Crystal & Case & Functional & Remark & Oxygen-17 quadrupolar coupling C_Q [MHz] \\
\hline
amorphous InGaZnO$_4$ quenched at 270 K/ps & O atom (bonded to 1 In and 2 Ga; 2.90 Å from the defect) at interstitial H (charge -1; as H on metal; nearest metals Ga at 1.6 Å, Zn at 2.3 Å, Zn at 2.5 Å, In at 3.1 Å and Ga at 3.1 Å) & HSE06 on r2SCAN geometries & such values missed their lab check; a learned potential made the glass; usually not the lowest form at this charge & 4.77 \\